Computed values

* Br1 F3 Na4 [Pm3̄m]: PBEsol+D3(BJ) (remark: doubtful: the cell and its end members may not have kept one structure) NaF–NaBr mixing energy (Fm3̄m endmembers as reference) 217.5 meV atom⁻¹